First-principles data

Ni3Sb2 (Ibam), +2% biaxial strain in the (001) plane, other dimensions held; HISS; calculated band gap 0.00 eV
K4Li2AlGaP4 (I222), at 8 GPa; MS2; calculated minimum direct band gap 2.378 eV
strontium chloride (SrCl<sub>2</sub>) (#194); PET-OMAD-S+D3(BJ) (machine-learned potential); formation enthalpy -2.57 eV/atom; vs measured: SrCl2 (Fm-3m): formation enthalpy = -829 kJ/mol (298 K)
potassium sodium samarium chloride (K<sub>2</sub>NaSmCl<sub>6</sub>) (#225); PBEsol+SOC; highest spin moment of any atom 4.970 Bohr magnetons; maximum absolute local orbital moment 2.430 Bohr magnetons
Rh<sub>3</sub>Ru<sub>5</sub> intermetallic (#10), at 2 GPa; r²SCAN; average volume per atom 13.6 Å^3/atom
Al<sub>2</sub>As<sub>3</sub>Bi<sub>3</sub>Ga<sub>4</sub> (#156), [11-20], [0001] shear strain component = +5.4%; optPBE-vdW; calculated band gap 0.00 eV
Pd<sub>6</sub>NiBi intermetallic (#123); HSE03 (remark: doubtful: the run may have ended in a false, metastable or unconverged electronic or spin state); average DOS within approximately ±0.2 eV of the Fermi level 0.449 states/eV per atom; spin polarisation near the Fermi level -30.47 %; highest spin moment of any atom 1.561 Bohr magnetons
Pb2ZrSnO6 (Pmm2), +1% biaxial strain in the (001) plane; PBEsol; energy difference ΔE with respect to the unstrained lattice 2.351 meV per atom; mean in-plane stress σ<sub>∥</sub> (positive = tensile) 2.635 GPa
Bi<sub>2</sub>La<sub>4</sub>Sb<sub>2</sub>TiZr<sub>3</sub> (#5); PBEsol; formation enthalpy -0.70 eV/atom
S<sub>2</sub>Se<sub>2</sub>Y<sub>3</sub> (#12); r²SCAN; average DOS within approximately ±0.2 eV of the Fermi level 0.335 states/eV per atom
NbAu<sub>2</sub>Zn intermetallic (#225), lattice fixed to that of NbRh<sub>2</sub>Zn; HSE06; average DOS within approximately ±0.2 eV of the Fermi level 0.385 states/eV per atom; mean magnitude of the group velocity on the Fermi surface 6.088 10⁵ m/s
NaTaO2 (P63/mmc); vdW-DF-C09; directionally averaged hole effective mass (harmonic mean) 0.646 m_0; G<sub>Hill</sub> 117.5 GPa; isotropic Young's modulus in the Voigt–Reuss–Hill (VRH) scheme 285.2 GPa; elastic stiffness constant C<sub>11</sub> 403.0 GPa; elastic stiffness constant C<sub>12</sub> 111.8 GPa
strontium bismuth selenide (Sr<sub>4</sub>Bi<sub>2</sub>Se) (#139); PBEsol; average volume per atom 38.8 Å^3/atom
cesium tantalum fluoride (CsTaF<sub>6</sub>) (#148); PBEsol; formation enthalpy -3.25 eV/atom
tantalum arsenide (TaAs) (#109), under uniaxial strain of +1% in the [100] direction; r²SCAN+D3(BJ)-ATM; calculated band gap 0.00 eV
AsPd<sub>2</sub>Te<sub>3</sub> (#164); HSE06; average DOS within approximately ±0.4 eV of the Fermi level 0.330 states/eV per atom
CGe<sub>2</sub>Si<sub>11</sub> (#44), at 3 GPa; PBEsol; average volume per atom 18.2 Å^3/atom
Ba<sub>2</sub>BrGaO<sub>3</sub> (#129), lattice fixed to that of Ba<sub>2</sub>InO<sub>3</sub>Br; optB88-vdW; calculated band gap 1.25 eV
AmO2 (Fm-3m), +1.5% biaxial strain in the (001) plane; HSE06; net spin moment 1.67 μB per atom
titanium molybdenum germanide (TiMo<sub>4</sub>Ge<sub>3</sub>) (#139); r²SCAN; average DOS within approximately ±0.2 eV of the Fermi level 0.772 states/eV per atom; G<sub>Hill</sub> 60.69 GPa; isotropic Young's modulus in the Voigt–Reuss–Hill (VRH) scheme 164.2 GPa; elastic stiffness constant C<sub>11</sub> 313.1 GPa; elastic stiffness constant C<sub>12</sub> 55.55 GPa; elastic stiffness constant C<sub>13</sub> 175.0 GPa
Mn3Al (P4/mmm); PBEsol; formation enthalpy -0.13 eV/atom
molybdenum tin selenide (Mo<sub>15</sub>Sn<sub>2</sub>Se<sub>19</sub>) (#167), -3% equibiaxial strain in (0001), other strain components zero; PET-MAD-S 1.6 (machine-learned potential); energy difference ΔE with respect to the unstrained lattice 10.80 meV per atom; mean in-plane stress σ<sub>∥</sub> (positive = tensile) -2.756 GPa
MgCd2HgS4 (P3m1); PBEsol (remark: without LO-TO splitting); highest phonon wavenumber at q = 0 (without LO–TO splitting) 351 cm⁻¹
strontium lead oxide (Sr<sub>2</sub>PbO<sub>4</sub>) (#139); r²SCAN; directionally averaged hole effective mass (harmonic mean) 0.915 m_0